1. SnPb3S4 in C2/m, No. 12, under biaxial strain of -0.75% in the (001) plane: HSE03 theoretical band gap 0.26 eV